Crystal  Case  Method  Remark  Log10 of the uptake rate on Mo(110) over that on HfO2 (250 °C)  Log10 of the uptake rate on Mo(110) over that on HfO2 (350 °C)
bare Mo(110) vs. a-HfO2 (6.7 OH/nm²)  initial uptake of Mo(C6H6)2 with no inhibitor, precursor at 10 Pa  transition-state theory on optB88-vdW//r2SCAN+rVV10 (no better than guessing on published processes)  r2SCAN+rVV10 missed its lab check on sticking probabilities; first steps on ideal surfaces, not a film's selectivity; one patch of a glass that a learned potential made; this approach missed its lab check on selectivity; uptake on HfO2 is rough; uptake on Mo(110) may be too high  8.3  7.5